- tetragonal ScIrSi3 (I4mm): GGA-PBE bulk modulus 130 GPa
- η-Hf3N2 (R-3m), -1% biaxial strain in the (0001) plane: rev-vdW-DF2 volume 14 Å³ per atom